Computed values

r²SCAN+rVV10 predicts that a single Ta adatom on Au(111) under 3% of biaxial compression (remark: not checked against measurements; the adatom is only metastable, as it can enter the surface; the adatom is metastable, as it's lower once it enters or rearranges the surface; functionals disagree on its spin) has a barrier for exchange with a surface atom of 0.094 eV.
RPBE//rev-vdW-DF2 predicts that the reaction Ni(EtCp)2(g) + SiH3N(CH3)2(g) → NiSi(s) + 2 cyclo[C(CHCH3)CHCHCHCH](g) + CH3NCH2(g) + 3 H2(g) (remark: this method missed its lab check, putting depositions too far uphill) has an electronic reaction energy of 1.31 eV, a reaction free energy with each gas at 1 bar (200 °C) of -1.75 eV, a reaction free energy with each gas at 1 bar (300 °C) of -2.27 eV and a reaction free energy with each gas at 1 bar (400 °C) of -2.80 eV.
r²SCAN+rVV10 predicts that polar orthorhombic (Pca21) Hf0.75Zr0.25O2 with uncompensated vacancies on 6.25% of the O sites (stress-free, one quasi-random Hf24Zr8O60 cell, uniform polarization reversal through the tetragonal structure) (remark: not checked against measurements) has a switching barrier of 79.5 meV per formula unit and an energy of the reversed state relative to the start, with the dopants left in place of 11.3 meV per formula unit.
HSE gives Ga-on-As substitution close to the HfO$_2$/GaAs(110) heterointerface (7.3 Å into the GaAs from interface 1, the upper (110) face of GaAs against HfO2, at a site bonded to 4 Ga) (remark: one site in one model; shallow levels aren't counted) a stable charge with the Fermi level at the VBM of GaAs of 0.00 e and a stable charge with the Fermi level at the CBM of GaAs of -2 e.
RPBE//rev-vdW-DF2 predicts that the reaction Ru(cymene)(chd)* → Ru(chd)* + cymene* on Ru(10-15) precovered with 0.6 cymene per nm² (1.69 nm² cell, chd: 1,3-cyclohexadiene, cymene: p-cymene) (remark: the barrier may be far too high, as the path may not begin at the reactant's lowest pose; the search may have missed a lower arrangement of the layer) has an energy of the transition state relative to the gas-phase reactant of 0.04 eV.
HSE06 on r²SCAN geometries predicts that an O atom (bonded to 1 In and 3 Zn at 2.00 to 2.12 Å) in amorphous In-Ga-Zn-O (In:Ga:Zn = 1:1:4) (defect-free, quenched sample 5) (remark: such values missed their lab check; a learned potential made the glass) has a quadrupole coupling C_Q of ¹⁷O of 3.90 MHz.
HSE gives Cd incorporated on the Al sublattice (Cd$_\text{Al}$) in ordered In$_{0.125}$Al$_{0.875}$N (space group Cm) (an ordered alloy, on the 2a site with 4 N neighbours at a mean 1.91 Å, with the pure elements as reservoirs) (remark: not checked against measurements) a formation energy with Fermi level at valence band top (charge +1) of 5.90 eV.
r²SCAN+rVV10 gives cubic rocksalt (B1) ZnO with sodium and yttrium substituting 16.7% and 16.7% of the cations, respectively (stress-free, one quasi-random Zn32Na8Y8O48 cell) a volume per cation site of 21.61 Å³.
PBEsol on HSE06 geometries gives Ir incorporated on the Al sublattice (Ir$_\text{Al}$) in α-aluminium oxide (charge -1, spin 1/2, about C1 symmetry, nucleus: Ir with 6 O at 2.04 to 2.27 Å, part of the defect and with the most spin) (remark: transition-metal guests' couplings missed their lab check; the orbital term is left out, and may be large; the isotropic part lacks core polarization) an axial ¹⁹³Ir hyperfine coupling b (A∥ = a + 2b) of 22.4 MHz.
r²SCAN+rVV10 predicts that the reaction O-H* + InMe3 → O-InMe2* + CH4 (first ligand exchange) on TiN(111), with a full layer of O in the places of the next N, and H on one O in three (0.93 nm² cell) has a H-C distance at the transition state (a bond that the reaction forms) of 1.43 Å, a In-O distance at the transition state (a bond that the reaction forms) of 2.21 Å, a O-H distance at the transition state (a bond that the reaction breaks) of 1.19 Å, a In-C distance at the transition state (a bond that the reaction breaks) of 2.39 Å and a lower bound on the transition state's imaginary frequency of 989 cm-1.
PBEsol on r²SCAN geometries gives Ge migration by the vacancy mechanism in Ti3SiC2 (space group P63/mmc) (on Si's site, paired with a vacancy of Si) (remark: not checked against measurements; activation energies built on it missed their lab check) a migration barrier (within the (001) plane) of 0.77 eV and a top of the highest hop in which the guest moves (above the lowest guest-vacancy pair) of 0.77 eV.
BEEF-vdW on rescaled rev-vdW-DF2 geometries predicts that interstitial N in the Ti(0001) subsurface (1.9 N atoms/nm², most stable site 2.15 to 4.3 Å deep) (remark: the same calculation in rev-vdW-DF2 missed its lab check on pure metals; magnetic, but relaxed without spin) has an absorption energy (N taken from gaseous NH3 minus 3/2 H2, negative if exothermic) of -2.90 eV and an energy relative to N on the surface of -0.93 eV.
r²SCAN+rVV10 on rev-vdW-DF2 geometries predicts that an ordered monolayer of the amine C8H19N (R-NH2 → RNH2*, R = octyl) on uncoated ZrN(100) substrate (3.18 molecules per nm², 1 per cell) (remark: this kind of calculation missed its lab check; such changes were mostly too negative) has a change in work function on coating of -0.96 eV.
RPBE at r²SCAN's lattice predicts that Ta on Zr's site next to interstitial H in monoclinic ZrO2 (space group P21/c) (charge -1, C1 symmetry, local vibrational mode: the 3rd highest of 3) has a harmonic wavenumber of 975 cm-1.
LAK on r²SCAN geometries predicts that an O atom (bonded to 3 Ga and 1 Zn; 2.90 Å from the defect) at an O vacancy (charge 0; the missing O was bonded to 3 Ga and 1 Zn; nearest metals Ga at 1.4 Å, Ga at 1.8 Å, Zn at 2.6 Å, Ga at 2.8 Å and Ga at 3.5 Å) in Ga-Zn-O in the amorphous phase (Ga:Zn at. ratio 5:1) (remark: such values missed their lab check; a learned potential made the glass; includes a lasting rearrangement of the glass) has a quadrupole coupling C_Q of ¹⁷O of 2.71 MHz.
BEEF-vdW on rescaled rev-vdW-DF2 geometries predicts that inward hopping of N atoms at the Ti$_5$Si$_3$(0001) surface with Si/Ti termination (the most weakly bound atom of an adsorbed layer of 10.4 N atoms/nm² (5 per cell), with the others left on the surface, from its most stable site on the surface to that up to 2.15 Å deep) (remark: not checked against measurements; metastable, as a structure with one of the layer's atoms under the surface lies lower; the highest saddle may be that of a move along the surface; not the effective barrier, as the route passes a lower minimum that would trap the atom) has an energy of the saddle point relative to the starting site (without zero-point energy) of 0.02 eV.
HSE06 ΔSCF on r²SCAN+rVV10 geometries gives a Sn atom (bonded to 4 N, and to O of the surface) of intact adsorbed Sn(NMe2)4 on hydroxylated monoclinic HfO$_2$ ($\bar{1}$11) facet with 2.3 terminal OH and 2.3 μ-OH groups per nm² (coverage 0.76 per nm²) (remark: its lab check passed, but had no case like this; its calibration, in a metal, may not carry over; at best metastable, as a reacted form is lower) a core-level Sn 3d5/2 binding energy (from the vacuum level of the adsorbate-free surface, calibrated to one measured line) of 491.38 eV.
rev-vdW-DF2 gives the reaction PtCl2(CO)2* → PtCl2(CO)* + CO* on Si-terminated PtSi(011) (axes b < a < c) precovered with 3.8 CH3 per nm² (1.58 nm² cell) (remark: this method missed its lab check on clean surfaces' barriers; only an estimate, as no saddle converged; the clean surface's value is doubtful; further bonds break past the saddle) an energy of the transition state less that on the clean surface, both relative to the gas of 0.09 eV.
HSE06 ΔSCF on r²SCAN geometries predicts that Pt incorporated on the Ga sublattice (Pt$_\text{Ga}$) in CuAu-type In$_{0.5}$Ga$_{0.5}$As (In and Ga in alternate (001) planes (the real alloy is mostly random), charge -1, atom: Ga with 4 As at 2.43 to 2.49 Å, 4.3 Å from the defect) (remark: such values missed their lab check, which had only other elements; one k-point can split like atoms by about 0.3 eV) has a core-level Ga 2p binding-energy shift (relative to the perfect crystal) of -0.41 eV.
PBEsol on HSE06 geometries predicts that Al on Y's site next to interstitial O in cubic Y2O3 (space group Ia-3) (charge +1, spin 1/2, on the Y site with 6 O at a mean 2.28 Å, about C1 symmetry, nucleus: Al with 5 O at 1.82 to 2.09 Å, part of the defect, 3.03 Å from the atom with the most spin) (remark: this charge is never the stable one) has a quadrupole coupling eQVzz/h of ²⁷Al of -6.57 MHz and a net spin on the atom (in its Voronoi cell) of -0.003 electrons.
r²SCAN gives an O atom (neighbours Ga at 1.87 Å (which has 4 O), Ga at 1.91 Å (4 O), Zn at 1.94 Å (4 O); 2.72 Å from the defect) at an O vacancy holding one H (charge 0; as H on metal; the missing O was bonded to 2 Ga and 1 Zn; nearest metals Ga at 1.6 Å, Zn at 1.8 Å, Ga at 3.0 Å, Zn at 3.3 Å and Ga at 3.4 Å) in Ga-Zn-O in the amorphous phase (Ga:Zn at. ratio 2:1) (remark: a learned potential made the glass; this form is never the stable one in HSE06) a net s spin on the atom (in its PAW sphere) of 0.013 electrons and a net p spin on the atom (in its PAW sphere) of 0.071 electrons.
PBE0-D4//rev-vdW-DF2 predicts that gaseous InC4H12Sb in the saturated vapor over solid In3(C2H6Sb)3(Me)6 (C2H6Sb has SMILES [CH3][Sb-][CH3]) (molecular crystal, space group P21/c, 4 formula units per primitive cell) (remark: the same calculation in rev-vdW-DF2 missed its lab check on differences between like compounds; melting and decomposition are ignored; this method overstates metal-organics' vapor pressures, on average over tenfold; a very soft mode may overstate the entropy and pressure) has a mole fraction (at the temperature where the vapor pressure is 1 Torr) of 1.1e-05.
r²SCAN gives an O atom (bonded to 2 In and 1 Zn; to 2 In and 2 Zn without the defect; 3.13 Å from the defect) at interstitial H (charge -1; as a hydroxyl; nearest metals In at 2.4 Å, In at 2.7 Å, In at 2.7 Å, In at 3.3 Å and In at 3.4 Å) in amorphous In-Zn oxide (In:Zn = 2:1) (remark: not checked against measurements; a learned potential made the glass; it may ionize in a larger cell; metals trap two of the electrons, and in HSE06 such forms are almost never as stable as charge +1; without the cell's charged background, about 0.2 eV higher per unit of positive charge; with the core hole its sign may differ) an initial-state O 1s binding-energy shift (relative to its element's mean in the defect-free film) of -0.40 eV and an initial-state O 1s binding-energy shift (relative to the same atom without the defect) of -0.59 eV.
r²SCAN gives N on O's site next to interstitial H in beta-Ga2O3 (space group C2/m) (on the O site with 3 Ga neighbours at a mean 1.87 Å, net spin 1 μB at charge +1 and 0 μB at charge 0, in a metastable form at charge 0) (remark: one charge is never the lowest (negative U); the host also self-traps holes; such values missed their lab check) an emission width at 0 K (hole capture at charge 0) of 0.53 eV.